First-principles data

YGaPbSi (#123)
functional: SevenNet-l3i5 (machine-learned potential)
lowest Γ-point phonon frequency excluding acoustic modes (imaginary reported as negative): 30.31 1/cm

NaHgPbSb (F-43m)
functional: vdW-DF3-opt2
lowest Γ-point phonon frequency excluding acoustic modes (imaginary reported as negative): 55.49 1/cm

Hf6GaN (#148)
functional: MACE-MPA-0 (machine-learned potential)
lowest Γ-point phonon frequency excluding acoustic modes (imaginary reported as negative): 37.45 1/cm

TiNbCo4Ag2 (#115)
functional: MACE-MPA-0 (machine-learned potential)
lowest Γ-point phonon frequency excluding acoustic modes (imaginary reported as negative): 85.76 1/cm